DFT results

Within r2SCAN+D3(BJ), AgH4C2N3Te2 (P21/c, No. 14) is found to have a bulk elastic modulus of 16 GPa.
Se (P21, No. 4) was studied in DFT-LDA (remark: doubtful), where its bulk elastic modulus equals 21 GPa. When Se (hexagonal, P3121) is measured, the bulk modulus is 9.1 GPa (298 K).